We ran PBE0 on Rb2SrCaAsP (Pm) (+1.5% uniaxial strain along [100]) and found that its computed band-gap energy is 2.46 eV.
When SrMnIn₃ (Pm3̄m, no. 221) ([001] axis strained uniaxially by +1%) is calculated with r2SCAN+rVV10, the largest local spin magnetic moment μ_spin is 3.221 Bohr magnetons.
When HgSiCl₆ (R3̄, no. 148) is calculated with LDA (remark: doubtful: it includes the strain energy of another functional's geometry), the enthalpy of formation is -1.14 eV atom⁻¹.
We ran r2SCAN on Cu₂ZnGeTe₄ (Ama2, no. 40) and found that its a-axis length is 8.528 Å, its lattice parameter b is 8.531 Å, its cell parameter along the c axis is 11.97 Å, its calculated density is 5.917 g/cc, its average nearest-neighbor distance is 2.577 Å and its distance from zinc to the closest atom in its first coordination shell is 2.622 Å. Experiment gives Cu2ZnGeTe4 (stannite, I-42m) a density of 6.067 g/cm³ (300 K, X-ray).
When UNi₂P₂ (P4/nmm, no. 129) is calculated with LDA, the enthalpy of formation is -0.80 eV atom⁻¹.
When AlAsSiS (P3m1, no. 156) (+1% (0001) biaxial strain) is calculated with HSE06+D3, the computed band-gap energy is 1.90 eV.
We ran HISS on IrRuNiSi₃ (Pm, no. 6) and found that its computed band-gap energy is 0.00 eV.
When TiCuFeAl (F4̄3m, no. 216) is calculated with PBEsol, the elastic constant C44 is 102.9 GPa, the ν (Hill average) is 0.327, the longitudinal sound velocity vl (polycrystalline) is 6.436 km s⁻¹, the S-wave velocity of the polycrystalline material is 3.264 km s⁻¹ and the Debye temperature ΘD from the average sound velocity is 468.7 K.
When MnIn₂SnO₆ (R3, no. 146) is calculated with r2SCAN, the a-axis length is 5.450 Å, the cell parameter along the c axis is 14.48 Å, the calculated density is 6.677 g/cc, the average nearest-neighbor distance is 2.091 Å, the distance from manganese to the closest atom in its first coordination shell is 2.109 Å and the maximum first-shell Mn–neighbour separation r_max is 2.324 Å.
When MoFe₃B₄ (Cm, no. 8) is calculated with r2SCAN, the calculated density is 7.151 g/cc, the average nearest-neighbor distance is 1.991 Å, the a-axis length is 8.452 Å, the lattice parameter b is 5.962 Å, the cell parameter along the c axis is 7.054 Å and the lattice angle β of the conventional cell is 126.7 deg.
When InSc₃O₆ (Cm, no. 8) is calculated with SevenNet-0 (machine-learned potential) (remark: without LO-TO splitting), the top zone-centre optical mode is 637 cm⁻¹.
When CrPd3 (I4/mmm) is calculated with PBEsol, the net spin moment is 0.66 μB per atom.
We ran r2SCAN on CoAuSn (I4/mmm, no. 139) (under 6 GPa) and found that its electronic density of states near the Fermi level (within about 0.2 eV) is 0.669 states/eV per atom.
When Cs₂NiTeO₆ (P3̄m1, no. 164) is calculated with SCAN, the computed band-gap energy is 1.72 eV.
We ran r2SCAN on Cu₂SnSiP₄ (I4̄, no. 82) and found that its average volume per atom is 19.3 A^3/atom.
When MgHf3N4 (Pm-3m) is calculated with r2SCAN, the a-axis length is 4.486 Å, the calculated density is 11.33 g/cc and the average nearest-neighbor distance is 2.243 Å.
We ran PBEsol on Na₃PuO₄ (Fmmm, no. 69) (+1.2% (001) biaxial strain) and found that its largest local spin magnetic moment μ_spin is 2.623 Bohr magnetons, its E_strained − E_unstrained is 1.502 meV per atom and its half-trace of the in-plane stress tensor (compression negative) is 1.498 GPa.
We ran LDA on CaCrRh2 (P4/mmm) and found that its orbital contribution to the magnetic moment of the most magnetic element is 0.027 Bohr magnetons.
When fcc Pt is calculated with GFN1-xTB (tight binding), the elastic constant C11 is 194.8 GPa, the elastic constant C12 is 193.9 GPa and the elastic constant C44 is -32.93 GPa. As measured, Pt (Fm-3m) has a C11 of 346.7 GPa (single crystal, 300 K), a C12 of 250.7 GPa (single crystal, 300 K) and a C44 of 76.5 GPa (single crystal, 300 K).
When Ta8Ru (I4/mmm) (+3% biaxial strain in the (100) plane) is calculated with OFR2, the computed band-gap energy is 0.00 eV.
When LiVIrAl (F-43m) is calculated with HSE06, the computed smallest direct gap is 1.189 eV and the directionally averaged hole effective mass (harmonic mean) is 0.308 m0.
When Sr₂Cu₂O₅ (Pbam, no. 55) is calculated with HSE06 (remark: doubtful), the computed band-gap energy is 0.45 eV.
We ran PBEsol on BaSrCo4O8 (P-31m) (on the lattice of BaSrFe4O8) and found that its net spin moment is 0.53 μB per atom.
We ran PBEsol on Zr2MoCoIr2Si3 (Amm2) and found that its average volume per atom is 14.7 A^3/atom.
We ran PBEsol on KNbO3 (Amm2) (+3% shear strain between [001] and [100]) (remark: doubtful: the cells may differ in a second way, such as a distortion that only some of them made, so their differences needn't come from the stated change) and found that its computed band-gap energy is 2.03 eV.
We ran optB88-vdW on FeC₆Si₂N₆ (P3̄m1, no. 164) and found that its computed smallest direct gap is 3.203 eV.
When AgH4C2N3O2 (P21/c) is calculated with HSE06+D3(BJ), the electron effective mass is 1.52 m0.
We ran MS0 on Bi₂FeAlO₆ (P4/mmm, no. 123) (remark: doubtful) and found that its reflectance at 589 nm is 31.81 %, its refractive index at 589 nm is 3.513, its extinction coefficient k at 589 nm is 0.489, its refractive index at 193 nm is 2.157 and its extinction coefficient k at 193 nm is 2.022.
When Zn2Gd (Fd-3m) is calculated with PBEsol, the net spin moment is 0.00 μB per atom.
We ran MACE-MPA-0 (machine-learned potential) on SrPdPt2O6 (Cmmm) and found that its average volume per atom is 12.7 A^3/atom.
We ran SevenNet-0 (machine-learned potential) on SrLi₄Ge₃ (P4/mmm, no. 123) (remark: doubtful: it relaxed to a cell whose proportions differ from the given one's by over 8%) and found that its average volume per atom is 20.2 A^3/atom.
When K₂InH₅ (P4/mmm, no. 123) is calculated with RPA@r2SCAN, the enthalpy of formation is -0.06 eV atom⁻¹.